C₂₂H₁₃IO₂ (P1̄, triclinic); r²SCAN + spin-orbit coupling; magnitude of the valence-band spin splitting: 0.00 meV; VB spin-splitting coefficient α: 0.00 eV Å; spin splitting of the conduction band: 0.00 meV; SOC-induced spin-splitting parameter α (conduction band): 0.00 eV Å
Sr3AsP (P21/c); r²SCAN + spin-orbit coupling; magnitude of the valence-band spin splitting: 0.00 meV; VB spin-splitting coefficient α: 0.00 eV Å; spin splitting of the conduction band: 0.00 meV; SOC-induced spin-splitting parameter α (conduction band): 0.00 eV Å
rubidium sodium cerium bromide (RbNaCeBr₆) (P3̄1c, trigonal); r²SCAN + spin-orbit coupling; magnitude of the valence-band spin splitting: 0.00 meV; VB spin-splitting coefficient α: 0.00 eV Å; spin splitting of the conduction band: 0.00 meV; SOC-induced spin-splitting parameter α (conduction band): 0.00 eV Å
cerium yttrium oxide (Ce₄Y₂O₁₁) (P4̄m2, tetragonal); r²SCAN + spin-orbit coupling; magnitude of the valence-band spin splitting: 0.00 meV; spin splitting of the conduction band: 1 meV
KTaMoO6 (P3); r²SCAN + spin-orbit coupling; magnitude of the valence-band spin splitting: 36 meV; VB spin-splitting coefficient α: 0.16 eV Å; spin splitting of the conduction band: 24 meV
S4 Si1 Sn2 (P2₁/m, monoclinic); r²SCAN + spin-orbit coupling; magnitude of the valence-band spin splitting: 0.00 meV; VB spin-splitting coefficient α: 0.00 eV Å; spin splitting of the conduction band: 0.00 meV; SOC-induced spin-splitting parameter α (conduction band): 0.00 eV Å
O1 Rb6 Te2 (P3̄m1, trigonal); r²SCAN + spin-orbit coupling; magnitude of the valence-band spin splitting: 0.00 meV; VB spin-splitting coefficient α: 0.00 eV Å; spin splitting of the conduction band: 0.00 meV; SOC-induced spin-splitting parameter α (conduction band): 0.00 eV Å
C9H9N5O (P-1); r²SCAN + spin-orbit coupling; magnitude of the valence-band spin splitting: 0.00 meV; VB spin-splitting coefficient α: 0.00 eV Å; spin splitting of the conduction band: 0.00 meV; SOC-induced spin-splitting parameter α (conduction band): 0.00 eV Å
barium indium oxide (BaIn₂O₄) (P2₁/c, monoclinic); r²SCAN + spin-orbit coupling; magnitude of the valence-band spin splitting: 0.00 meV; VB spin-splitting coefficient α: 0.00 eV Å; spin splitting of the conduction band: 0.00 meV; SOC-induced spin-splitting parameter α (conduction band): 0.00 eV Å
B1 O5 Sb1 Zn1 (C2/c, monoclinic); r²SCAN + spin-orbit coupling; magnitude of the valence-band spin splitting: 0.00 meV; VB spin-splitting coefficient α: 0.00 eV Å; spin splitting of the conduction band: 0.00 meV; SOC-induced spin-splitting parameter α (conduction band): 0.00 eV Å
La2IBr5 (Pm); r²SCAN + spin-orbit coupling; magnitude of the valence-band spin splitting: 0.00 meV; spin splitting of the conduction band: 10 meV
barium yttrium molybdenum oxide (Ba₃Y₂MoO₉) (C2/c, monoclinic); r²SCAN + spin-orbit coupling; magnitude of the valence-band spin splitting: 0.00 meV; VB spin-splitting coefficient α: 0.00 eV Å; spin splitting of the conduction band: 0.00 meV; SOC-induced spin-splitting parameter α (conduction band): 0.00 eV Å
SrTeSe2 (P1); r²SCAN + spin-orbit coupling; magnitude of the valence-band spin splitting: 65 meV; spin splitting of the conduction band: 100 meV; SOC-induced spin-splitting parameter α (conduction band): 0.64 eV Å
Ca2 N3 P1 (Cmce, orthorhombic); r²SCAN + spin-orbit coupling; magnitude of the valence-band spin splitting: 0.00 meV; VB spin-splitting coefficient α: 0.00 eV Å; spin splitting of the conduction band: 0.00 meV; SOC-induced spin-splitting parameter α (conduction band): 0.00 eV Å
C₇H₉ClN₄O₂ (P1̄, triclinic); r²SCAN + spin-orbit coupling; magnitude of the valence-band spin splitting: 0.00 meV; VB spin-splitting coefficient α: 0.00 eV Å; spin splitting of the conduction band: 0.00 meV; SOC-induced spin-splitting parameter α (conduction band): 0.00 eV Å
Fr1 O8 P2 Ta1 (C2/m, monoclinic); r²SCAN + spin-orbit coupling; magnitude of the valence-band spin splitting: 0.00 meV; VB spin-splitting coefficient α: 0.00 eV Å; spin splitting of the conduction band: 0.00 meV; SOC-induced spin-splitting parameter α (conduction band): 0.00 eV Å
Hf2ON2 (P1); r²SCAN + spin-orbit coupling; magnitude of the valence-band spin splitting: 7 meV; spin splitting of the conduction band: 0.00 meV
Na8 P2 S1 (C2/m, monoclinic); r²SCAN + spin-orbit coupling; magnitude of the valence-band spin splitting: 0.00 meV; VB spin-splitting coefficient α: 0.00 eV Å; spin splitting of the conduction band: 0.00 meV; SOC-induced spin-splitting parameter α (conduction band): 0.00 eV Å
O8 P2 Ta1 Tl1 (C2/m, monoclinic); r²SCAN + spin-orbit coupling; magnitude of the valence-band spin splitting: 0.00 meV; VB spin-splitting coefficient α: 0.00 eV Å; spin splitting of the conduction band: 0.00 meV; SOC-induced spin-splitting parameter α (conduction band): 0.00 eV Å
lithium gallium chloride (LiGaCl₄) (P2₁/c, monoclinic); r²SCAN + spin-orbit coupling; magnitude of the valence-band spin splitting: 0.00 meV; VB spin-splitting coefficient α: 0.00 eV Å; spin splitting of the conduction band: 0.00 meV; SOC-induced spin-splitting parameter α (conduction band): 0.00 eV Å
As1 Ba1 Mg1 Sb1 Sr1 (Cmc2₁, orthorhombic); r²SCAN + spin-orbit coupling; magnitude of the valence-band spin splitting: 8 meV; VB spin-splitting coefficient α: 0.44 eV Å; spin splitting of the conduction band: 0.00 meV; SOC-induced spin-splitting parameter α (conduction band): 0.12 eV Å
C4H10Cl2NOP (P21/c); r²SCAN + spin-orbit coupling; magnitude of the valence-band spin splitting: 0.00 meV; VB spin-splitting coefficient α: 0.00 eV Å; spin splitting of the conduction band: 0.00 meV; SOC-induced spin-splitting parameter α (conduction band): 0.00 eV Å
rubidium titanium fluoride (Rb₃TiF₇) (P4/mbm, tetragonal); r²SCAN + spin-orbit coupling; magnitude of the valence-band spin splitting: 0.00 meV; VB spin-splitting coefficient α: 0.00 eV Å; spin splitting of the conduction band: 0.00 meV; SOC-induced spin-splitting parameter α (conduction band): 0.00 eV Å
O6 Se1 Sr3 (Cc, monoclinic); r²SCAN + spin-orbit coupling; magnitude of the valence-band spin splitting: 0.00 meV; spin splitting of the conduction band: 0.00 meV
cesium sodium lithium hydride (CsNaLiH₃) (Cmcm, orthorhombic); r²SCAN + spin-orbit coupling; magnitude of the valence-band spin splitting: 0.00 meV; VB spin-splitting coefficient α: 0.00 eV Å; spin splitting of the conduction band: 0.00 meV; SOC-induced spin-splitting parameter α (conduction band): 0.00 eV Å
Ca6N2Se3 (R-3c); r²SCAN + spin-orbit coupling; magnitude of the valence-band spin splitting: 0.00 meV; VB spin-splitting coefficient α: 0.00 eV Å; spin splitting of the conduction band: 0.00 meV; SOC-induced spin-splitting parameter α (conduction band): 0.00 eV Å
SbP2O7 (Pna21); r²SCAN + spin-orbit coupling; magnitude of the valence-band spin splitting: 0.00 meV; spin splitting of the conduction band: 0.00 meV
lithium silver rhodium bromide (LiAg₂RhBr₆) (R3, rhombohedral); r²SCAN + spin-orbit coupling; magnitude of the valence-band spin splitting: 7 meV; VB spin-splitting coefficient α: 0.12 eV Å; spin splitting of the conduction band: 20 meV
sodium lithium palladium fluoride (NaLiPdF₆) (P4₂nm, tetragonal); r²SCAN + spin-orbit coupling; magnitude of the valence-band spin splitting: 0.00 meV; spin splitting of the conduction band: 0.00 meV
B5 Ba3 O14 P1 Zn1 (Pmn2₁, orthorhombic); r²SCAN + spin-orbit coupling; magnitude of the valence-band spin splitting: 0.00 meV; spin splitting of the conduction band: 0.00 meV
C₁₆H₁₆O₄S (P1̄, triclinic); r²SCAN + spin-orbit coupling; magnitude of the valence-band spin splitting: 0.00 meV; VB spin-splitting coefficient α: 0.00 eV Å; spin splitting of the conduction band: 0.00 meV; SOC-induced spin-splitting parameter α (conduction band): 0.00 eV Å
sodium thallium indium sulfide (Na₂TlInS₄) (P2/m, monoclinic); r²SCAN + spin-orbit coupling; magnitude of the valence-band spin splitting: 0.00 meV; VB spin-splitting coefficient α: 0.00 eV Å; spin splitting of the conduction band: 0.00 meV; SOC-induced spin-splitting parameter α (conduction band): 0.00 eV Å